ordered Ge0.75Si0.25 (No. 156), Sb_Ge center (site 6 of 9), 1 in 27 / r2SCAN / calculated energy gap between occupied and unoccupied states 0.000 eV / calculated maximum bandgap in the neighbourhood of the Fermi energy 0.218 eV
β-germanium(IV) nitride, C_N center (site 2 of 2), 12.5% C / PBEsol / calculated energy gap between occupied and unoccupied states 0.000 eV
tetradymite-type Sb2SeTe2 (No. 166) / LDA (remark: doubtful: the k-points may have missed a band edge, or a crossing of bands) / calculated energy gap between occupied and unoccupied states 0.061 eV
PdSeS (P21/c), neutral Pd vacancy (site 1 of 2), 24-atom cell / PBEsol / calculated energy gap between occupied and unoccupied states 0.000 eV
CsSb2S4 (No. 2), neutral V_Sb center (site 2 of 2), 28-atom cell / PBE0 / calculated energy gap between occupied and unoccupied states 1.472 eV / total magnetic moment per cell 1 μB / largest on-site spin moment 0.176 μB
ordered Ge0.375Si0.625 (No. 156), neutral V_Ge center (site 2 of 3), 32-atom cell / GFN1-xTB (tight binding) / calculated energy gap between occupied and unoccupied states 0.000 eV
Al2Ga4InSb7 (No. 1), neutral V_Sb center (site 2 of 7), 28-atom cell / PBE / calculated energy gap between occupied and unoccupied states 0.000 eV
ordered Mg0.5Zn0.5O (No. 156), Mn_Zn center (site 3 of 3), 16.7% Mn / r2SCAN / calculated energy gap between occupied and unoccupied states 0.000 eV